With PBE0-D3(BJ)//ωB97X-D3(BJ), we obtain for dissociative electron ionisation of an isolated AlH₃(CO) molecule into AlH₂(CO)⁺, atomic hydrogen and 2 outgoing electrons (remark: not checked against measurements) a thermochemical threshold energy at 0 K of 10.07 eV.
With ωB97M-V//ωB97X-D3(BJ), we obtain for the electron-induced heterolytic cleavage CH₂FCH₂ → C₂H₃F⁺ + H⁻ in the gas phase (parent molecule: 2-fluoroethyl radical) (remark: not checked against measurements) a thermochemical threshold energy at 0 K of 10.68 eV.
With r2SCAN-D4//ωB97X-D3(BJ), we obtain for the gas-phase dissociative ionization e⁻ + BFI2 → BFI + I⁺ + 2 e⁻ (remark: not checked against measurements) a thermochemical threshold energy at 0 K of 13.67 eV.
With CCSD(T)//ωB97X-D3(BJ), we obtain for the gas-phase ion-pair formation e⁻ + SnCl2 → SnCl⁺ + Cl⁻ + e⁻ (remark: not checked against measurements) a thermochemical threshold energy at 0 K of 7.53 eV.
Calculations on the gas-phase dissociative ionization e⁻ + SnBr2 → SnBr⁺ + Br + 2 e⁻ with PBE0-D3(BJ)//ωB97X-D3(BJ) (remark: not checked against measurements) yield a thermochemical threshold energy at 0 K of 10.48 eV.
Calculations on the gas-phase dissociative electron attachment e⁻ + GeHEt → GeH⁻ + C2H5 with B2GP-PLYP-D3(BJ)//ωB97X-D3(BJ) (remark: not checked against measurements) yield a thermochemical threshold energy at 0 K of 1.43 eV.
With r2SCAN-D4//ωB97X-D3(BJ), we obtain for the Br-loss channel forming CHFBr⁻ in DEA to gaseous CHFBr₂ (remark: not checked against measurements) a thermochemical threshold energy at 0 K of 1.47 eV.
With B2GP-PLYP-D3(BJ)//ωB97X-D3(BJ), we obtain for the O-loss channel forming AsF₃⁻ in DEA to gaseous AsOF₃ (remark: not checked against measurements) a thermochemical threshold energy at 0 K of 2.10 eV.
Calculations on electron attachment to an isolated BF(NH₂)₂ molecule with dissociation into neutral BF(NH₂) and the NH₂⁻ anion with r2SCAN-D4//ωB97X-D3(BJ) (remark: not checked against measurements) yield a thermochemical threshold energy at 0 K of 4.71 eV.
Calculations on the gas-phase dissociative electron attachment e⁻ + TiCp2Cl → TiCp2 + Cl⁻ with B2GP-PLYP-D3(BJ)//ωB97X-D3(BJ) (remark: not checked against measurements) yield a thermochemical threshold energy at 0 K of 0.91 eV.
Calculations on electron attachment to an isolated Al(CF₃)₂ molecule with dissociation into neutral Al(CF₃) and the CF₃⁻ anion with CCSD(T)//ωB97X-D3(BJ) (remark: not checked against measurements) yield a thermochemical threshold energy at 0 K of -0.21 eV.
With CCSD(T)//ωB97X-D3(BJ), we obtain for the electron-induced heterolytic cleavage NbI₄ → NbI₃⁺ + I⁻ in the gas phase (remark: not checked against measurements) a thermochemical threshold energy at 0 K of 7.17 eV.
Calculations on the gas-phase ion-pair formation e⁻ + SiMe2(OSiMe3)2 → CH3Si(O)(CH3)OSi(CH3)3⁻ + SiMe3⁺ + e⁻ (parent molecule: octamethyltrisiloxane) with ωB97M-V//ωB97X-D3(BJ) (remark: not checked against measurements) yield a thermochemical threshold energy at 0 K of 8.76 eV.
With CCSD(T)//ωB97X-D3(BJ), we obtain for the gas-phase ion-pair formation e⁻ + GeH2Me → GeH2⁺ (as loosely held pieces) + CH3⁻ + e⁻ (remark: not checked against measurements) a thermochemical threshold energy at 0 K of 10.97 eV.
Calculations on gas-phase dissociative attachment (e + Al(SH) → SH + Al⁻) with B2GP-PLYP-D3(BJ)//ωB97X-D3(BJ) (remark: not checked against measurements) yield a thermochemical threshold energy at 0 K of 3.56 eV.
With B2GP-PLYP-D3(BJ)//ωB97X-D3(BJ), we obtain for the I-loss channel forming GaClI⁻ in DEA to gaseous GaClI₂ (remark: not checked against measurements) a thermochemical threshold energy at 0 K of -0.19 eV.
Calculations on the gas-phase dissociative ionization e⁻ + AlCl2(dmp) → AlCl2 + dmp⁺ (rearranged) + 2 e⁻ (dmp: 3-dimethylaminopropyl) with ωB97M-V//ωB97X-D3(BJ) (remark: not checked against measurements) yield a thermochemical threshold energy at 0 K of 9.80 eV.
Calculations on the gas-phase dissociative electron attachment e⁻ + NbH3 → NbH2⁻ + H with PBE0-D3(BJ)//ωB97X-D3(BJ) (remark: not checked against measurements; a structure keeps a stray imaginary mode) yield a thermochemical threshold energy at 0 K of 1.57 eV.
With r2SCAN-D4//ωB97X-D3(BJ), we obtain for the gas-phase dissociative electron attachment e⁻ + AlH2(iBu) → AlH2⁻ + iBu (remark: not checked against measurements) a thermochemical threshold energy at 0 K of 2.08 eV.
With PBE0-D3(BJ)//ωB97X-D3(BJ), we obtain for the gas-phase dissociative electron attachment e⁻ + (CH2SiH2)3 → C3H11Si3 (SMILES [CH]1[SiH2]C[SiH2]C[SiH2]1) + H⁻ (parent molecule: 1,3,5-trisilacyclohexane) (remark: not checked against measurements) a thermochemical threshold energy at 0 K of 3.48 eV.
With r2SCAN-D4//ωB97X-D3(BJ), we obtain for the gas-phase dissociative electron attachment e⁻ + GeMe3 → GeMe2 + CH3⁻ (remark: not checked against measurements; a structure keeps a stray imaginary mode) a thermochemical threshold energy at 0 K of 2.19 eV.
With PBE0-D3(BJ)//ωB97X-D3(BJ), we obtain for the gas-phase dissociative electron attachment e⁻ + Ir(MeCp)(C2H4)2 → Ir(C2H4)2 + MeCp⁻ (remark: not checked against measurements) a thermochemical threshold energy at 0 K of 2.18 eV.
Calculations on the capture of a free electron by vapor-phase In(SH)₃ with dissociation to In(SH)₂⁻ + SH with PBE0-D3(BJ)//ωB97X-D3(BJ) (remark: not checked against measurements) yield a thermochemical threshold energy at 0 K of 0.47 eV.
With ωB97M-V//ωB97X-D3(BJ), we obtain for ion-pair production in the gas phase (e + RuH₂(CO)₃ → CO⁺ + RuH₂(CO)₂⁻ + e) (remark: not checked against measurements) a thermochemical threshold energy at 0 K of 14.29 eV.